DFT results

HSE06 predicts that monoclinic Mg2BeS3 (No. 9) has a computed smallest direct gap of 4.604 eV. r2SCAN predicts that tetragonal Ca2VO4 (No. 139) has an energy of formation of -3.06 eV per atom. PBEsol gives monoclinic CsRbK2Au2Sb2 (No. 6) a volume of 35.8 Å³ per atom. r2SCAN gives hexagonal Ga2AlSb3 (No. 186) (remark: without LO-TO splitting) a top optical phonon of 328 cm⁻¹. HSE06 gives Lu2Ge2O7 (C2/m) a computed smallest direct gap of 5.742 eV, a shear modulus (Hill average) of 57.19 GPa, a Young's modulus (Hill average) of 151.3 GPa, a Poisson's ratio (Hill average) of 0.323, a longitudinal speed of sound in a polycrystal of 5.704 km/s and a transverse speed of sound in a polycrystal of 2.920 km/s. r2SCAN gives orthorhombic HfTi2Cu2NiAl3 (No. 38) a density of states within about 0.2 eV of the Fermi level of 0.454 states/eV per atom. r2SCAN+D3(BJ) predicts that tetragonal BeSnGe2P4 (No. 82) (remark: doubtful: it includes the strain energy of another functional's geometry) has an energy of formation of 0.03 eV per atom. MACE-MPA-0 (machine-learned potential) gives rhombohedral Sc2SnSe (No. 166) a volume of 22.6 Å³ per atom. r2SCAN+D3(BJ) gives TaSe2 (R-3m) (+3.38% shear strain between [1-100] and [11-20]) (remark: without LO-TO splitting) a top optical phonon of 269 cm⁻¹. r2SCAN+SOC gives rhombohedral CsNdO2 (No. 166) a net moment of 0.75 μB per atom. r2SCAN predicts that tetragonal Sc6CoNi3Zn2 (No. 107) (biaxially strained by +1.6% in the (001) plane) has a lattice constant a of 4.576 Å, a lattice constant c of 19.14 Å, a density of 5.266 g/cm³, a mean distance to the nearest neighbour of 2.761 Å, a shortest distance from Zn to its first shell of neighbours of 2.862 Å and a longest distance from Zn to its first shell of neighbours of 3.273 Å. PBEsol predicts that trigonal BaFeSeO6 (No. 149) (remark: doubtful: the gap is so narrow that the bands may be inverted) has a mean electron mass of 5.13 electron masses. r2SCAN gives monoclinic Mo3S3SeTe2 (No. 8) (remark: doubtful: it includes the strain energy of another functional's geometry) an energy of formation of -0.70 eV per atom. PET-OMat-S (machine-learned potential) predicts that tetragonal YHf2Rh3 (No. 123) has a lowest optical phonon at the zone centre (negative if imaginary) of 51.21 cm⁻¹. PBEsol gives orthorhombic Al5N2P2As (No. 44) a lowest optical phonon at the zone centre (negative if imaginary) of 82.51 cm⁻¹, a mean electronic relative permittivity of 8.175 and a long-wavelength refractive index (mean over directions) of 2.859. HSEsol predicts that cubic BaWO3 (No. 221) has a density of states within about 0.2 eV of the Fermi level of 0.275 states/eV per atom.